We ran r2SCAN+U on MgNi2O3 (1 0 1) in Immm, orthorhombic (NiO-terminated, with MgO beneath) and found that its surface energy σ is 1.83 J m-2.
When a B-site vacancy in delta-bismuth triborate (4a site, fractional coordinates 0.0, 0.82, 0.08, growth limit where the defect forms most readily) is calculated with r2SCAN with HSE06 band edges (remark: further charges may be stable), the E_f(q = +3, E_F = E_VBM) is 1.87 eV, the E_f(q = +2, E_F = E_VBM) is 2.69 eV, the E_f(q = +1, E_F = E_VBM) is 3.46 eV, the E_f(q = 0, E_F = E_VBM) is 4.80 eV, the E_f(q = -1, E_F = E_VBM) is 6.16 eV and the E_f(q = -2, E_F = E_VBM) is 7.80 eV.
We ran r2SCAN+rVV10 on RbAgUS3 (0 0 1) in Cmcm, orthorhombic (S-terminated, with U beneath, from the bulk band edges) and found that its electron affinity is 4.67 eV.
We ran DFT (r2SCAN) on Ba and Y on each other's sites in Ba2Y(CO3)2F3 in Pbcn (charge: 0) and found that its antisite pair formation energy (nearby sites) is 1.56 eV.